Computed values

Crystal  Symmetry  Functional  Result
Zn3SSe2  I-4m2  PBEsol  density 5.016 g/cm³; mean distance to the nearest neighbour 2.387 Å; lattice constant a 3.923 Å; lattice constant c 16.61 Å; mean distance from the Zn site to its 4 nearest neighbours 2.402 Å
GeSb2Se4  R-3m  rev-vdW-DF2  density 6.114 g/cm³; mean distance to the nearest neighbour 2.793 Å; lattice constant a 3.977 Å; lattice constant c 37.59 Å; shortest distance from Ge to another atom 2.745 Å
LuAlLa2O6  P3m1  PBE  density 6.727 g/cm³; mean distance to the nearest neighbour 2.184 Å; lattice constant a 3.709 Å; lattice constant c 11.93 Å; mean distance from the Al site to its 4 nearest neighbours 2.054 Å
Pb3Si2C3  Pm  PBEsol  density 7.075 g/cm³; mean distance to the nearest neighbour 1.947 Å; lattice constant a 5.709 Å; lattice constant b 3.747 Å; lattice constant c 8.300 Å; β of the conventional cell 109.3 °